Calculated properties

the reaction TaH(NH2)Cp2* → TaHCp2(NH)* + H* on N-terminated ε-TaN(10-11) by optB88-vdW//rev-vdW-DF2 (remark: the same calculation in rev-vdW-DF2 missed its lab check; an adsorbate's ring lies on the surface, and has nearly left its metal) => forward barrier Ea,fwd, referenced to the adsorbed reactant 0.58 eV
clean β-Si3N4(0001) slab, surface Si atom (bonded to 3 N, and to N of the adsorbate; 0.3 Å below the adsorbate-free surface's top heavy atom; one of 2 alike) beside intact adsorbed SiH(NMe2)3, adsorbed at a surface density of 0.67 × 10¹⁴ per cm² by PBEsol ΔSCF on r2SCAN+rVV10 geometries (remark: its lab check passed, but had no case like this; the surface is metastable, as it has a lower form; at best metastable, as a reacted form is lower) => Si 2p3/2 binding energy (referenced to the vacuum level of the adsorbate-free surface, calibrated to one measured line) 106.79 eV, Si 2p3/2 chemical shift referenced to the substrate's own Si 2p3/2 line 0.06 eV
F-terminated α-cristobalite SiO2(101) (4.9 F/nm²), Cl atom (bonded to Ta; Cl-Ta 2.23 Å) of intact adsorbed TaCl5, adsorbed at a surface density of 0.61 × 10¹⁴ per cm² by PBEsol ΔSCF on r2SCAN+rVV10 geometries (remark: not checked against measurements) => Cl 2p3/2 BE shift from the 5-atom average of Cl bonded to Ta in gas-phase TaCl5 0.06 eV
reaction AlH(CH3)2* → AlH(CH3)* + CH3* on Al-terminated γ-TiAl(110) precovered with 10.2 CH3 per nm², 1.37 nm² surface supercell by rev-vdW-DF2 (remark: this method missed its lab check on clean surfaces' barriers; the layer has a lower arrangement that the search missed; the surface itself rearranges; the layer rearranges into a higher form than its reference, and a lower one may exist; may include a further rebuilding of the surface) => ETS − E(gas-phase reactant) 2.45 eV
hydroxylated m-ZrO2(-111) surface with 4.5 nm⁻² of bridging OH, reaction O-H* + ZnEt2 → O-ZnEt* + C2H6 (first ligand exchange), 1.33 nm² surface cell by r2SCAN+rVV10 => d(Zn–O) of the new bond in the product 1.80 Å
Ti3SiC2 [P63/mmc], hydrogen trapped by the titanium vacancy, lowest-energy Ti site by PBEsol on rescaled r2SCAN geometries (remark: not checked against measurements; the lone vacancy reconstructs, with one Si atom moved from its own site to a site of Ti) => common logarithm of the vacancy content per matrix atom that puts half of the H in H–vacancy complexes at 100 °C -15.3, common logarithm of the vacancy content per matrix atom that puts half of the H in H–vacancy complexes at 400 °C -8.4, common logarithm of the vacancy content per matrix atom that puts half of the H in H–vacancy complexes at 800 °C -5.1
hydroxylated monoclinic (-111) HfO2 with surface densities of 2.3 × 10¹⁴ cm⁻² terminal OH, 2.3 × 10¹⁴ cm⁻² bridging OH and 2.3 × 10¹⁴ cm⁻² H2O, F atom (bonded to 2 Hf of the surface) of reacted F2 (split into 2 × F (on Hf)), adsorbed at a surface density of 0.76 × 10¹⁴ per cm² by PBEsol ΔSCF on r2SCAN+rVV10 geometries (remark: its lab check passed, but had no case like this; other products may be lower) => F 1s binding energy (referenced to the vacuum level of the adsorbate-free surface, calibrated to one measured line) 689.23 eV
Ni(Me-amd)2 adsorbed on Al/Ni-terminated NiAl(110) precovered with 12.2 Al per nm², 1.64 nm² cell, Me-amd: N,N'-dimethylacetamidinate by rev-vdW-DF2 (remark: the surface itself rearranges; an adsorbed state may be short-lived) => shortest Ni-Al distance (adsorbate Ni, surface Al) 2.31 Å, shortest N-Al distance (adsorbate N, surface Al) 1.92 Å, r_max(C–N), adsorbate-internal bonds 1.49 Å, longest C-C bond length in the adsorbate 1.51 Å, r_max(Ni–N), adsorbate-internal bonds 2.01 Å
SiO2 on (001)-oriented Si, added F atom (bonded to 1 Si at 1.61 Å; 0.6 Å into the amorphous SiO2 from the interface) at a Si dangling bond (backed by three Si, a model of the Pb1 centre) with added F (charge 0; at the interface) in a stack by r2SCAN ΔSCF on HSE06 geometries (remark: atoms' shifts narrowly missed their lab check; one small model of the interface) => Si-VBM-referenced F 1s binding energy Eb with single-line calibration to experiment 685.32 eV
Al2O3(1-102) (α phase, clean surface), etch step *AlCl2 + HCl(g) → *AlCl2-Cl + H (on 1 Cl) (HCl splitting its H-Cl bond; once the site has reacted with 2 HCl), 1.22 nm² supercell by r2SCAN+rVV10 => calculated electronic band gap of the thin slab prior to the step, with surface states included 4.82 eV, calculated Eg of the thin slab at the TS, surface states included 4.82 eV
S vacancy with added Cl near the interface of amorphous SiO2 on monolayer MoS2, distance to interface 1 = 1.5 Å, in 1L-MoS2 by HSE06+D3(BJ) (remark: one site in one model; this method missed its lab check) => isotropic hyperfine coupling constant A_iso of the 95Mo nucleus with the most spin density, charge state -1 40.4 MHz
bromellite (BeO), B interstitial (B(i)), 1E20 defects/cc, defect charge +3, free-carrier scattering off by HSE06 (partly with r2SCAN force constants) + T-matrix and Boltzmann transport (remark: the same calculation in r2SCAN missed its lab check on dopants that give free carriers; the defect's scattering is probably a little low) => average rate of phonon scattering by defects at 3 THz from bond-stiffness changes alone 0.73 ns⁻¹, average rate of phonon scattering by defects at 4 THz from bond-stiffness changes alone 3.8 ns⁻¹, average rate of phonon scattering by defects at 6 THz from bond-stiffness changes alone 73 ns⁻¹, average rate of phonon scattering by defects at 8 THz from bond-stiffness changes alone 67 ns⁻¹, average rate of phonon scattering by defects at 12 THz from bond-stiffness changes alone 180 ns⁻¹, average rate of phonon scattering by defects at 16 THz from bond-stiffness changes alone 250 ns⁻¹
wurtzite GaN [P63mc], Sc on Ga's site next to interstitial N, charge 0, spin 1/2, about C1 symmetry, nucleus: Ga with 4 N at 1.84 to 1.93 Å, 1.84 Å from the atom with the most spin by r2SCAN on HSE06 geometries => ⁶⁹Ga quadrupole coupling constant 10.4 MHz, ∫(ρ↑ − ρ↓) dV over the atom's Voronoi cell -0.002 electrons
GeO2 on (001)-oriented Ge, O atom (bonded to 1 H at 1.00 Å and 2 Ge at 1.81 to 2.06 Å; bonded to the added H; 1.9 Å into the amorphous GeO2 from the interface) at interstitial H (charge -1; 1.0 Å into the amorphous GeO2 from the interface) in a stack by PBEsol ΔSCF on HSE06 geometries (remark: atoms' shifts narrowly missed their lab check; one small model of the interface; includes a wider rearrangement of the stack; atoms move off their sites; the H stays a proton, with its electrons on the stack's own atoms) => O 1s CLS vs. mean BE inside defect-free a-GeO2 -0.06 eV, initial-state contribution to the O 1s core-level shift relative to the mean line position inside defect-free amorphous GeO2 0.41 eV, screening contribution to the O 1s binding-energy shift with respect to the average inside the a-GeO2 without the defect -0.47 eV
non-crystalline In–Ga–Zn oxide with [In]:[Ga]:[Zn] = 2:3:1, O atom (bonded to 1 In and 2 Ga; 2.71 Å from the defect) at interstitial H (charge -1; as a hydroxyl; nearest metals Ga at 2.3 Å, In at 2.7 Å, In at 2.8 Å, In at 3.1 Å and Ga at 3.2 Å) by HSE06 on r2SCAN geometries (remark: such values missed their lab check; a learned potential made the glass; it may ionize in a larger cell; metals trap two of the electrons, and in HSE06 such forms are almost never as stable as charge +1) => ¹⁷O quadrupolar coupling constant C_Q 6.26 MHz
TaB2 [P6/mmm], Ru migration by the vacancy mechanism, on Ta's site, paired with a vacancy of Ta by r2SCAN => QB(Ru, TS) from Bader charge analysis -0.20 e, m_Ru at the TS 0 μB, transition-state relaxation volume 4.0 Å³, shortest Ru-B interatomic distance at the saddle point 2.10 Å, shortest Ru-Ta interatomic distance at the saddle point 2.60 Å
hydrogen-passivated Si0.5Ge0.5(100)-2×1 surface with a single H bonded to every dimer atom, etch step (*Si)2(*SiH)Ge(OH) + H2O(g) + H2O(g) → (*Si)2Ge(OH)2 + *SiH2 + H2O(g) (H2O breaking the Ge-Si dimer bond, with a second H2O as the proton's relay), Ge site with initial bond lengths Ge-O 1.81 Å and Ge-Si 2.40, 2.41, 2.46 Å, breaking the 2.46 Å bond, 1.22 nm² cell by r2SCAN+rVV10 (remark: one random arrangement of the alloy; the saddle may be that of another motion) => ZPE correction to the activation energy from the adsorbed state -0.05 eV, zero-point energy correction to the TS energy with respect to the isolated reactants 0.15 eV
non-crystalline In–Ga–Zn oxide with [In]:[Ga]:[Zn] = 1:1:2, defects: none by r2SCAN with semicore states (remark: such values missed their lab check, which had only other elements; a learned potential made the glass) => per-sample mean magnitude of the ¹¹⁵In nuclear quadrupole coupling constant C_Q, averaged across 8 quenched samples 227 MHz, smallest site-averaged ¹¹⁵In C_Q magnitude among 8 quenched models 218 MHz, average absolute indium-115 quadrupole coupling constant C_Q (largest of 8 quenched samples) 244 MHz, 1σ spread of the average magnitude of the ¹¹⁵In nuclear quadrupole coupling constant (C_Q) over 8 quenched structures 10 MHz
non-polar orthorhombic (Pbcn) HfO2 with N on 3.12% of the anion sites and H on 3.12% of the anion sites, σ = 0, Hf32O60N2H2 supercell by HSE06 on r2SCAN+rVV10 geometries (remark: not checked against measurements) => highest occupied electronic level measured from that of the polar Pca2_1 structure, with energies lined up at the anions 0.19 eV, CBM relative to the polar Pca21 phase's CBM, anion-aligned -0.03 eV
WSe2, Se PKA, 2H polytype, coordinated by 3 W, 150-atom supercell, T = 0 K, r2SCAN+rVV10 lattice parameters, recoil direction about 3° from [10-10] and 65° from the direction to a bonded neighbor, impact parameter 1.5 Å with the W atom 3.9 Å ahead by r2SCAN molecular dynamics (remark: not checked against measurements) => stored defect energy after relaxation (51.4 eV PKA) 7.64 eV
reaction Rh(acac)(CO)2* + O* → Rh(CH3C(O)CHC(CH2)O)(CO)2* + OH* on Rh(211) precovered with 7.9 O per nm², 1.78 nm² cell, acac: acetylacetonate by harmonic transition-state theory on RPBE//rev-vdW-DF2 (remark: the surface itself rearranges; the layer rearranges into a higher form than its reference, and a lower one may exist; the barrier may be too high, as the path starts above the reactants' lowest state; may be too fast, as any rise to the separated fragments isn't counted) => lg(kf/s⁻¹) at 200 °C, site-normalised, unit coverages -17.0, lg(kf/s⁻¹) at 300 °C, site-normalised, unit coverages -11.9, lg(kf/s⁻¹) at 400 °C, site-normalised, unit coverages -8.4
InAl3As4 [P-43m], Ir on In's site, an ordered alloy by HSE06 (remark: a charge may not be stable; a further charge may be stable) => q_max (stable charge states) 2 e, lowest charge state that is stable -3 e
bare (111) surface of cubic bixbyite Y2O3, C atom (in CH3O; bonded to 3 H and O) of reacted MeOH (split into CH3O (on Y) and H (on O)), adsorbed at a surface density of 0.52 × 10¹⁴ per cm² by r2SCAN on r2SCAN+rVV10 geometries (remark: other products may be lower) => ground-state Bader charge of C 0.57 e, atoms-in-molecules (AIM) charge on C with the core vacancy present and its charge counted -0.57 e, ΔN_Bader of the adsorbate (core-hole state minus ground state, overestimates charge transfer) 0.16
inward migration of C at Si-terminated C49-TiSi2(021), axes a < c < b, 1.2 C atoms/nm², from its most stable site on the surface to that up to 2.37 Å deep by rev-vdW-DF2 (remark: not checked against measurements; the real surface would probably be partly covered by its own adatoms) => overall activation energy (no ZPE) 1.55 eV, change in the energy barrier on including zero-point energy -0.04 eV, pre-exponential factor k0 of the rate coefficient at 300 °C 6.8e+12 s⁻¹
clean TiN(100) surface, C atom (in C11H10Co2O5; bonded to 2 C and 2 Co) of the adsorbed product of the step CCTBA → CO* + C11H10Co2O5* (CCTBA dissociates at its Co-C bond), adsorbed at a surface density of 0.86 × 10¹⁴ per cm² by RPBE ΔSCF on r2SCAN+rVV10 geometries (remark: its lab check passed, but had no case like this; the product may have lower forms; a charge-transfer final state, so the main line may lie higher) => C 1s core-level binding energy (CLBE, Fermi-level reference, aligned to one measured peak) 284.33 eV
fluorine-on-oxygen substitutional defect in amorphous indium-gallium-zinc oxide (In:Ga:Zn molar ratio of 4:1:1), at an O site with original bond lengths of 1.85 and 1.87 Å (Ga–O) and 2.13 Å (In–O) by r2SCAN (remark: a learned potential made the glass; not checked against measurements; one site in one model) => Fermi level, counted upwards from the conduction band minimum, at which the ion takes two electrons and parts into a neutral O vacancy and a distant ion (charge +1) 1.04 eV
non-crystalline In–Ga–Zn oxide with [In]:[Ga]:[Zn] = 1:4:1, O atom (bonded to 1 In and 2 Ga at 1.85 to 2.14 Å), sample 6, generated by quenching, no defect introduced by HSE06 on r2SCAN geometries (remark: such values missed their lab check; a learned potential made the glass) => ¹⁷O quadrupolar coupling constant C_Q 5.40 MHz
the aqueous cleavage of the Si-N bond of SiF3-NHSiH3 (a cluster model of silicon nitride) by H3PO4, 4 further explicit waters, etchant at 1 mol/L, an alternative to the lowest path found, associative path by r2SCAN-D4/SMD//B3LYP-D4 (remark: this method missed its lab check; rough, as a constrained structure stands in for a saddle; ωB97M-V's Si-N barriers are far below those from measured etch rates) => Gibbs free energy barrier at 25 °C (largest rise from the reactants or any preceding minimum) 50.1 kJ/mol
Si2H6* → 2 SiH3* on Si-terminated NbSi2(10-12) with 5.2 nm⁻² of preadsorbed I, 1.53 nm² surface supercell by harmonic transition-state theory on r2SCAN+rVV10//rev-vdW-DF2 (remark: the same calculation in rev-vdW-DF2 missed its lab check on clean surfaces' barriers; the layer rearranges into a higher form than its reference, and a lower one may exist; an adsorbed state may be short-lived; no saddle, and the path may rise further) => base-10 logarithm of the per-site reverse rate constant in s⁻¹ at 300 °C and unit coverages -11.2
β-Ga2O3 [C2/m], Si–Li complex (SiGa–LiGa), charge 0, spin 1/2, on the Ga site with 4 O at a mean 1.84 Å and the Ga site with 4 O at a mean 1.84 Å, about C1 symmetry, nucleus: Ga with 4 O at 1.83 to 1.86 Å, 3.3 Å from the atom with the most spin by HSE06 (remark: the isotropic part lacks core polarization) => Fermi contact term for ⁶⁹Ga -14.0 MHz, ⁶⁹Ga anisotropic hyperfine parameter b (A∥ = a + 2b) 0.49 MHz
gaseous InO, name: indium monoxide by G0W0@ωB97X-D3(BJ)//ωB97X-D3(BJ) (remark: not checked against measurements) => BE of occupied level 1 (levels counted from the highest, degeneracies grouped) 9.1 eV, BE of occupied level 2 (levels counted from the highest, degeneracies grouped) 9.5 eV, BE of occupied level 3 (levels counted from the highest, degeneracies grouped) 10.1 eV, BE of occupied level 4 (levels counted from the highest, degeneracies grouped) 11.0 eV, BE of occupied level 5 (levels counted from the highest, degeneracies grouped) 12.6 eV, BE of occupied level 6 (levels counted from the highest, degeneracies grouped) 12.9 eV
NH2NH adsorbed on Mo(321) precovered with 1.2 C6H6 per nm², 1.67 nm² cell by rev-vdW-DF2 => adsorbate net charge from Bader charge analysis -0.45 e, adsorption-induced work function shift Δφ -0.40 eV, highest adsorbate normal-mode frequency (harmonic approximation) 3406 cm-1